Formula	Symmetry	Case	Method	Remark	Result
the reaction cyclo[C(CH3)(SiH2)CHCHCHCH]* → (MeCp)* + SiH2* on Si-terminated PtSi(011) (axes b < a < c)	-	-	rev-vdW-DF2	not checked against measurements	surface reaction energy ΔE, each adsorbate in its own cell 0.33 eV
Gd-doped anatase TiO2 with 1 Gd on the Ti sublattice and 1 H at interstitial sites per 8 f.u.	-	most stable configuration found, fully relaxed cell, P1 symmetry	r2SCAN+rVV10	not checked against measurements; 4f levels left out	O character of the VBM 0.96; normalised weight w_Ti at the conduction band edge 0.97
gaseous RuClBr2	-	name: dibromochlororuthenium	B2GP-PLYP-D3(BJ)//ωB97X-D3(BJ)	-	electronic energy of the sextet state with respect to the quartet state 0.34 eV; electronic spin-state splitting E_doublet − E_quartet 0.53 eV
InGaZnO4 in the amorphous phase	-	O atom (bonded to 2 Ga and 1 Zn; 1.86 Å from the defect) at interstitial H (charge +1; as a hydroxyl; nearest metals Ga at 2.4 Å, In at 2.6 Å, Ga at 2.8 Å, Ga at 2.9 Å and Zn at 3.0 Å)	HSE06 on r2SCAN geometries	such values missed their lab check; a learned potential made the glass; includes a lasting rearrangement of the glass	C_Q(¹⁷O) 3.49 MHz
gas-phase dissociation Mo(iPrCp)2H⁺ (rearranged) → Mo(iPrCp)2⁺ + H	-	-	ωB97M-V//ωB97X-D3(BJ)	not checked against measurements; a ground state's spin is unsure	energy of dissociation at 0 K 2.44 eV
the gas-phase addition MoO2Br2 + H2 → MoH(O)(OH)Br2	-	-	ωB97X-D3(BJ)	-	entropy of reaction at 298 K and 1 bar -106.3 J/(mol K); ZPE correction to ΔH_rxn 21.5 kJ/mol
clean (0001) surface of ruthenium	-	reaction HfCp(OMe)3 → Hf(C5H5)(OMe)2* + OMe* (HfCp(OMe)3 = (cyclopentadienyl)trimethoxohafnium), 1.01 nm² surface unit cell	r2SCAN+rVV10	not checked against measurements	ΔE_rxn (separated reactants → adsorbed products, surface annealed) -2.85 eV
alpha-Al2O3	-	oxygen monovacancy (V_O), BTE-RTA at 300 K, neutral defect density of 1e20 cm^-3	PBEsol (partly with r2SCAN force constants) + T-matrix and Boltzmann transport	the same calculation in r2SCAN missed its lab check; a lower structure may have been missed; this charge state may not be the stable one	frequency up to which the spectral thermal conductivity integrates to 50% of κ_lat 4.4 THz; MFP below which phonons contribute 50% of the lattice thermal conductivity 50 nm
the gas-phase reaction Ag(hfac)(PEt3) → Ag(hfac) + PEt3	-	hfac: hexafluoroacetylacetonato	PBE0-D3(BJ)	not checked against measurements	bond dissociation enthalpy (BDE) at 298 K 190.0 kJ/mol; reaction entropy at 298 K and 1 bar 166 J/(mol K)
single gas-phase pair of neutral Nb and Bi atoms	-	lowest-lying state found, central collision (b = 0), energy in the centre-of-mass frame	scalar-relativistic CCSD(T)	not checked against measurements	r_min(E = 1000 eV) 0.747 Å; r_min(E = 3000 eV) 0.544 Å
gas-phase reaction SiCl3(NEt2) → SiCl3 + NEt2	-	-	a collision-limit estimate on ωB97M-V//PBE0-D3(BJ)	not checked against measurements	log10 k∞ (s⁻¹), upper bound, 200 °C -25.4; log10 k∞ (s⁻¹), upper bound, 300 °C -17.5; log10 k∞ (s⁻¹), upper bound, 400 °C -12.0
TiAl3	I4/mmm	Zr on Ti's site	RPBE on r2SCAN geometries	not checked against measurements	dissolution energy of Zr with elemental bulk Zr and Ti as reference states -0.12 eV
HfSiO4	I41/amd	vacancy of Hf, net spin 1 μB at charge +1 and 0 μB at charge 0	HSE	such values missed their lab check	free-to-bound emission linewidth at 0 K (electron capture in charge state +1) 0.64 eV
the reaction CNH* → CN* + H* on Si-terminated IrSi(011) (axes b < a < c)	-	-	harmonic transition-state theory on r2SCAN+rVV10//rev-vdW-DF2	the same calculation in rev-vdW-DF2 missed its lab check on barriers	base-10 logarithm of the forward reaction rate constant in s⁻¹ at 200 °C 1.1; base-10 logarithm of the forward reaction rate constant in s⁻¹ at 300 °C 3.2; base-10 logarithm of the forward reaction rate constant in s⁻¹ at 400 °C 4.7; log10 of the site-normalized backward rate constant in s⁻¹ at unit coverages, 300 °C 3.7
polar orthorhombic (Pca21) ZrO2 with Mg on 6.25% of the cation sites and compensating vacancies on 3.12% of the O sites	-	stress-free, one quasi-random Zr30Mg2O62 cell	r2SCAN+rVV10	linear only in small fields	mean static relative permittivity at constant strain 28.6; long-axis (a) static dielectric constant, strain-clamped 20.6; constant-strain static dielectric constant, b-axis component 26.4; εcc(0) at fixed strain, c being the polar axis 38.9
single gas-phase pair of neutral Ir and Pb atoms	-	lowest-energy state found, ratio of the interatomic potential to the unscreened nuclear repulsion	scalar-relativistic r2SCAN	not checked against measurements	screening function φ(1 Å) 0.00412; screening function φ(1.1 Å) 0.00290